cubic Ra2PtScO6 in Fm-3m was studied in r²SCAN, where its Ra 6d contribution to N(EF) in states per eV per Ra atom equals 0.077, its Pt 5d contribution to N(EF) in states per eV per Pt atom equals 1.56, its Sc 3d contribution to N(EF) in states per eV per Sc atom equals 0.052 and its O 2p contribution to N(EF) in states per eV per O atom equals 0.51.
tetragonal La2Pt2Sn in P4/mbm was studied in r²SCAN, where its La 5d contribution to N(EF) in states per eV per La atom equals 0.50, its La 4f contribution to N(EF) in states per eV per La atom equals 0.071, its Pt 5d contribution to N(EF) in states per eV per Pt atom equals 0.13, its Sn 5s contribution to N(EF) in states per eV per Sn atom equals 0.032 and its Sn 5p contribution to N(EF) in states per eV per Sn atom equals 0.44.
Within r²SCAN, monoclinic Ce4Co2Sn5 in C2/m is found to have a Ce 5d contribution to N(EF) in states per eV per Ce atom of 0.48, a Ce 4f contribution to N(EF) in states per eV per Ce atom of 0.32, a Co 3d contribution to N(EF) in states per eV per Co atom of 0.73, a Sn 5s contribution to N(EF) in states per eV per Sn atom of 0.016 and a Sn 5p contribution to N(EF) in states per eV per Sn atom of 0.21.
trigonal ordered SrIn1.5Al0.5 in P3m1 was studied in r²SCAN, where its Sr 4d contribution to N(EF) in states per eV per Sr atom equals 0.12, its In 5s contribution to N(EF) in states per eV per In atom equals 0.011, its In 5p contribution to N(EF) in states per eV per In atom equals 0.066 and its Al 3p contribution to N(EF) in states per eV per Al atom equals 0.074.
Within r²SCAN, orthorhombic LaRhHg in Cmcm is found to have a La 5d contribution to N(EF) in states per eV per La atom of 0.50, a La 4f contribution to N(EF) in states per eV per La atom of 0.060, a Rh 4d contribution to N(EF) in states per eV per Rh atom of 0.39 and a Hg 5d contribution to N(EF) in states per eV per Hg atom of 0.011.
orthorhombic Pt6Cu5Ge in Cmmm was studied in r²SCAN, where its Pt 5d contribution to N(EF) in states per eV per Pt atom equals 0.35, its Cu 3d contribution to N(EF) in states per eV per Cu atom equals 0.20, its Ge 4s contribution to N(EF) in states per eV per Ge atom equals 0.073 and its Ge 4p contribution to N(EF) in states per eV per Ge atom equals 0.22.
Within r²SCAN, orthorhombic Sc5MnIr6 in Immm is found to have a Sc 3d contribution to N(EF) in states per eV per Sc atom of 0.14, a Mn 3d contribution to N(EF) in states per eV per Mn atom of 0.14 and an Ir 5d contribution to N(EF) in states per eV per Ir atom of 0.17.
orthorhombic CaPtGe in Imm2 was studied in r²SCAN, where its Ca 3d contribution to N(EF) in states per eV per Ca atom equals 0.20, its Pt 5d contribution to N(EF) in states per eV per Pt atom equals 0.23, its Ge 4s contribution to N(EF) in states per eV per Ge atom equals 0.040 and its Ge 4p contribution to N(EF) in states per eV per Ge atom equals 0.41.
triclinic Au9InBi2 in P-1 was studied in r²SCAN, where its Au 5d contribution to N(EF) in states per eV per Au atom equals 0.087, its In 5s contribution to N(EF) in states per eV per In atom equals 0.12, its In 5p contribution to N(EF) in states per eV per In atom equals 0.41, its Bi 6s contribution to N(EF) in states per eV per Bi atom equals 0.028 and its Bi 6p contribution to N(EF) in states per eV per Bi atom equals 0.51.
tetragonal Hf5Co4In in P4/mmm was studied in r²SCAN, where its Hf 5d contribution to N(EF) in states per eV per Hf atom equals 0.63, its Co 3d contribution to N(EF) in states per eV per Co atom equals 0.22, its In 5s contribution to N(EF) in states per eV per In atom equals 0.011 and its In 5p contribution to N(EF) in states per eV per In atom equals 0.29.
Within r²SCAN, tetragonal TaNb14Mo in P4/mmm is found to have a Ta 5d contribution to N(EF) in states per eV per Ta atom of 1.23, a Nb 4d contribution to N(EF) in states per eV per Nb atom of 1.15 and a Mo 4d contribution to N(EF) in states per eV per Mo atom of 0.86.
Within r²SCAN, cubic La7Sc in Fm-3m is found to have a La 5d contribution to N(EF) in states per eV per La atom of 1.09, a La 4f contribution to N(EF) in states per eV per La atom of 0.14 and a Sc 3d contribution to N(EF) in states per eV per Sc atom of 1.60.